| formula | space group | case | functional | result |
|---|---|---|---|---|
| Si2Ge2H | - | freestanding sheet, outermost H replaced by F | HSE06@PBE | VBM depth below vacuum 7.5 eV |
| PbCdSSe | P3m1 | Tl substituting for Cd, 1 in 9 | rev-vdW-DF2 | a 4.062 Å; cell parameter along the c axis 7.067 Å; ⟨d⟩ from the doped site to its 6 NNs 2.964 Å; change in cell volume per atom 0.776 % |
| LiNbF3 | R-3c, No. 167 | - | PBEsol | cell volume per atom 11 Å3/atom |
| ordered Hf0.5Zr0.5S2 | P2/m, No. 10 | freestanding sheet, 1 monolayer | PET-OMat-S+D3(BJ) (machine-learned potential) | formation energy from the elements -1.6 eV per atom |
| TiSi | Cmmm | (100) surface, 14.5 Å film | PBEsol | density of electronic states g(E) within roughly 0.2 eV on either side of the Fermi level 0.635 states/eV per atom |
| W2MoGe2Si4 | Imm2 | neutral Ge vacancy, 27-atom cell, from the pure elements | PET-OMAD-S (machine-learned potential) | formation enthalpy 1.7 eV |
| ordered AlP0.25As0.25Sb0.5 | R3m, No. 160 | substitutional germanium on the phosphorus site, 1 in every 4 substituted | PBE | a 4.183 Å; cell parameter along the c axis 41.55 Å; ⟨d⟩ from the doped site to its 4 NNs 2.486 Å; change in cell volume per atom 0.673 % |
| TiIrO4 | Cmmm | (100) surface, 6.4 Å film | PBEsol | WF 5.7 eV |